Calculations on the step along [01-1] (that of faces tilted towards (111)) on the (211) surface of W in Im-3m (unreconstructed, one layer high, from the vicinal (322) surface with terraces 9.1 Å wide) with PBEsol yield a lowering of the step energy by relaxation (per period) of 182 meV, a number of missing neighbours per period (within 3.28 Å, beyond the terraces') of 1.33, a step period of 4.46 Å and a step height of 1.29 Å. Calculations on SiBr3I* on Si-terminated Mo5Si3(110) with r²SCAN+rVV10//rev-vdW-DF2 (remark: the same calculation in rev-vdW-DF2 missed its lab check) yield an adsorption energy (negative if bound) of -0.77 eV and a formation energy (against HBr(g), SiH4(g), HI(g) and H2(g)) of -3.79 eV. With r2SCAN, we obtain for Se replacing O (SeO) in cubic diindium trioxide (net spin 1 μB at charge +3 and 0 μB at charge +2, in a metastable form at charge +2) (remark: it has rearranged away from the named sites; one charge is never the lowest (negative U); such barriers missed their lab check, and real ones can be far lower) a classical capture barrier from the configuration-coordinate curves (electron capture at charge +3) of 0.00 eV and a Marcus capture barrier (electron capture at charge +3) of 0.00 eV. With r²SCAN+rVV10, we obtain for the Rh adatom on single-layer 1T-PtSe2 a distance to the nearest Se atom (at the easiest hop's saddle) of 2.36 Å, a height above the clean surface's outermost atom (at the easiest hop's saddle) of 1.33 Å, a Bader charge (at the easiest hop's saddle) of 0.19 e and a magnitude of its Hirshfeld spin moment (at the easiest hop's saddle) of 0.84 μB. Calculations on a Zn atom (bonded to 4 O; 3.88 Å from the defect) at an O vacancy holding one H (charge -1; as H on metal; the missing O was bonded to 1 In and 3 Zn; nearest metals Zn at 1.5 Å, Zn at 1.9 Å, In at 2.2 Å, Zn at 2.7 Å and Zn at 2.9 Å) in amorphous In-Zn oxide (In:Zn = 1:3) with LAK on r²SCAN geometries (remark: such values missed their lab check; a learned potential made the glass; it may ionize in a larger cell; metals trap two of the electrons, and in HSE06 such forms are almost never as stable as charge +1) yield a quadrupole coupling C_Q of ⁶⁷Zn of 18.6 MHz. Calculations on the aqueous cleavage of the Si-H bond in Si(SiH3)2(OH)-H (Si cluster model) by HF with H3O⁺ (3 further explicit waters, etchant at 1 mol/L, its parts already together, associative path) with r²SCAN-D4/SMD//B3LYP-D4 (remark: this method missed its lab check; the change with temperature is unreliable) yield a log10 of the Eyring rate per bond in s⁻¹ (80 °C, 1 mol/L of preassociated etchant) of 3.5. Calculations on P diffusing outward at the Rh(111) surface (1.8 P atoms/nm², from its most stable site 2.15 to 4.3 Å deep to that on the surface) with RPBE + harmonic transition-state theory on rescaled rev-vdW-DF2 geometries and vibrations (remark: not checked against measurements; the saddle leads to a state with a displaced host atom) yield a log10 of the rate constant in s⁻¹ (200 °C) of 5.8, a log10 of the rate constant in s⁻¹ (300 °C) of 7.1 and a log10 of the rate constant in s⁻¹ (400 °C) of 8.0. With r²SCAN+rVV10, we obtain for gallium-doped Hf0.5Zr0.5O2 in the polar Pca2_1 phase, Ga on 12.5% of cation sites with compensating V_O on 3.12% of O sites (clamped to the polar phase's (001) plane at 0% biaxial strain, in its own lowest orientation, one quasi-random Hf14Zr14Ga4O62 cell) (remark: not checked against measurements) an energy relative to the polar Pca21 film of 0.0 meV per formula unit.